Simulation summary

first transition state in the aqueous cleavage of the Si-B bond of SiH2(OH)-BH3⁻ (a cluster model of boron-doped silicon) by HF2⁻ with NH4⁺, 3 further explicit waters, etchant at 1 mol/L, its parts already together, direct path with no adduct; at this point: H transfer / B3LYP-D4/C-PCM / Si–B distance to the leaving group: 2.002 Å / imaginary frequency magnitude: 609 cm-1